DFT results

Ti2SiGe (Pmma), +3% biaxial strain in the (100) plane / DFT-PBEsol / density of states within about 0.2 eV of the Fermi energy: 0.434 states/eV per atom / E_strain: 8.105 meV per atom / mean in-plane stress σ∥ (positive = tensile): 3.236 GPa
AlGaInP3 (P3m1), +0.75% biaxial strain in the (11-20) plane / DFT-PBEsol / cell parameter a: 3.972 Å / cell parameter along the c axis: 19.56 Å / ρ: 3.808 g/cc / ⟨dNN⟩: 2.393 Å / smallest first-neighbour distance of gallium: 2.357 Å / d_max from Ga to its first coordination shell: 2.416 Å
ordered Mg0.5Cd0.5F2 (Cmmm), -3% biaxial strain in the (010) plane / DFT-PBEsol / atomic volume: 12.5 Å³ per atom
rock salt germanium carbide (Fm-3m) / r²SCAN+D3(BJ) / formation energy from the elements: 1.20 eV/atom